[transition-state theory on r²SCAN+rVV10] organosilicate glass (SiCOH) with CH3/Si = 2/3 (Si27C18O45H54 model), one triplet O2 molecule, at the bottleneck in one periodic cell, closest contact 2.23 Å between O of the gas and H of the glass, opening centred 1.84 Å from the nearest atom of the undisturbed structure (remark: not checked against measurements; the glass is a bond-switching model; the search can miss sites where the gas takes an electron or reacts; uncertain by an order of magnitude or more; a real film may be far more permeable): log₁₀[P/(mol m⁻¹ s⁻¹ Pa⁻¹)] (that cell, dilute gas, 25 °C) = -21.2, log₁₀[P/(mol m⁻¹ s⁻¹ Pa⁻¹)] (that cell, dilute gas, 200 °C) = -18.8, log₁₀[P/(mol m⁻¹ s⁻¹ Pa⁻¹)] (that cell, dilute gas, 400 °C) = -17.6
[transition-state theory on r²SCAN on r²SCAN+rVV10 geometries] densified a-SiO2, one NH3 molecule (remark: not checked against measurements; the glass is a bond-switching model; may hold only below about 10^5 Pa; uncertain by an order of magnitude or more; a real film may be far more permeable; in some cells a lower path may be missing, or one of the path's saddles is unconfirmed, so the barrier may be too low): log10 permeability in mol/(m s Pa) at 25 °C (dilute-gas limit, median of 5 cells) = -39.2
[transition-state theory on r²SCAN+rVV10] hydrogen-containing amorphous carbon (36 at.% H, cell formula C96H54), one NH3 molecule, at the limiting aperture of a single model cell, centered 1.77 Å from the closest atom of the undeformed glass, with a nearest contact of 1.65 Å from diffusant H to network H (remark: not checked against measurements; the glass is a bond-switching model; for the intact gas, which may also react with the glass; uncertain by an order of magnitude or more; a real film may be far more permeable): log₁₀[P/(mol m⁻¹ s⁻¹ Pa⁻¹)] (that cell, dilute gas, 200 °C) = -28.6, log₁₀[P/(mol m⁻¹ s⁻¹ Pa⁻¹)] (that cell, dilute gas, 400 °C) = -24.6
[transition-state theory on r²SCAN on r²SCAN+rVV10 geometries] amorphous silicon oxycarbide with 9% C and no H (modelled as Si42C10O64), one Ar atom (remark: not checked against measurements; the glass is a bond-switching model; may hold only below about 10^5 Pa; uncertain by an order of magnitude or more; a real film may be far more permeable; in some cells the top is approximate, as no saddle converged): log10 permeability in mol/(m s Pa) at 25 °C (dilute-gas limit, median of 5 cells) = -33.4
[transition-state theory on r²SCAN+rVV10] amorphous SiOCN containing 11 atomic percent hydrogen (modeled as Si40O40N18C10H14), one NH3 molecule, one cell's permeation bottleneck, inside a 10 Si/3 N/7 O ring, center 2.12 Å from the nearest original glass atom position, tightest contact 1.96 Å from H to H (remark: not checked against measurements; the glass is a bond-switching model; uncertain by an order of magnitude or more; a real film may be far more permeable): log₁₀[P/(mol m⁻¹ s⁻¹ Pa⁻¹)] (that cell, dilute gas, 200 °C) = -13.5, log₁₀[P/(mol m⁻¹ s⁻¹ Pa⁻¹)] (that cell, dilute gas, 400 °C) = -14.0
[transition-state theory on r²SCAN+rVV10] carbon-bridged OSG (SiCOH) with bridging CH2:O = 1:3 (model Si32C16O48H32), one HF molecule, at the migration bottleneck of one glass model, inside a ring with 7 Si, 1 C and 6 O members, centred 2 Å from the nearest atom before gas insertion, tightest contact 1.45 Å from guest H to host O (remark: not checked against measurements; the glass is a bond-switching model; may hold only below about 10^2 Pa; uncertain by an order of magnitude or more; a real film may be far more permeable): log₁₀[P/(mol m⁻¹ s⁻¹ Pa⁻¹)] (that cell, dilute gas, 25 °C) = -19.5
[transition-state theory on r²SCAN+rVV10] SiO2 (amorphous, Si:OH = 6:1, model formula Si36O75H6), one NH3 molecule, bottleneck geometry for a single cell: centre to nearest atom of the empty glass 1.73 Å, ring composition 9 Si and 9 O, shortest guest–glass separation H···O 1.88 Å (remark: not checked against measurements; the glass is a bond-switching model; may hold only below about 10^-1 Pa; uncertain by an order of magnitude or more; a real film may be far more permeable): log₁₀[P/(mol m⁻¹ s⁻¹ Pa⁻¹)] (that cell, dilute gas, 25 °C) = -22.3
[transition-state theory on r²SCAN on r²SCAN+rVV10 geometries] glassy Si4O5N2, one CO2 molecule (remark: not checked against measurements; a learned potential made the glass; for the intact gas, which may also react with the glass; uncertain by an order of magnitude or more; a real film may be far more permeable): log10 permeability in mol/(m s Pa) at 25 °C (dilute-gas limit, median of 5 cells) = -47.2, log10 permeability in mol/(m s Pa) at 200 °C (dilute-gas limit, median of 5 cells) = -35.6, log10 permeability in mol/(m s Pa) at 400 °C (dilute-gas limit, median of 5 cells) = -29.6, log10 permeability in mol/(m s Pa) at 900 °C (dilute-gas limit, median of 5 cells) = -23.5
[transition-state theory on r²SCAN+rVV10] amorphous Si36N22C28H54 (SiCN:H, [H] = 39 at.%), one Kr atom, bottleneck in one cell, ring of 13 Si + 10 C + 3 N, center 1.66 Å from the closest atom of the pristine glass, closest contact d(Kr–H) = 2.51 Å (remark: not checked against measurements; the glass is a bond-switching model; uncertain by an order of magnitude or more; a real film may be far more permeable): log₁₀[P/(mol m⁻¹ s⁻¹ Pa⁻¹)] (that cell, dilute gas, 25 °C) = -30.1, log₁₀[P/(mol m⁻¹ s⁻¹ Pa⁻¹)] (that cell, dilute gas, 200 °C) = -24.3, log₁₀[P/(mol m⁻¹ s⁻¹ Pa⁻¹)] (that cell, dilute gas, 400 °C) = -21.3
[transition-state theory on r²SCAN+rVV10] amorphous organosilicate dielectric (SiCOH) containing one -CH3 group per silicon atom (simulated as Si22C22O33H66), one NH3 molecule, at the limiting aperture of a single model cell, centered 1.51 Å from the closest atom of the undeformed glass, with a nearest contact of 2.10 Å from diffusant H to network H (remark: not checked against measurements; the glass is a bond-switching model; one of the path's saddles is unconfirmed, so the barrier may be too low; uncertain by an order of magnitude or more; a real film may be far more permeable): log₁₀[P/(mol m⁻¹ s⁻¹ Pa⁻¹)] (that cell, dilute gas, 25 °C) = -14.5, log₁₀[P/(mol m⁻¹ s⁻¹ Pa⁻¹)] (that cell, dilute gas, 200 °C) = -14.3, log₁₀[P/(mol m⁻¹ s⁻¹ Pa⁻¹)] (that cell, dilute gas, 400 °C) = -14.1
[transition-state theory on r²SCAN on r²SCAN+rVV10 geometries] amorphous SiC:H dielectric whose H atomic fraction is 42% (represented by Si40C44H60), one H2O molecule (remark: not checked against measurements; the glass is a bond-switching model; uncertain by an order of magnitude or more; a real film may be far more permeable; in some cells a lower path may be missing, or what the saddle joins is unconfirmed, or the barrier is only a lower bound for its path): log10 permeability in mol/(m s Pa) at 200 °C (dilute-gas limit, median of 5 cells) = -29.0, log10 permeability in mol/(m s Pa) at 400 °C (dilute-gas limit, median of 5 cells) = -25.0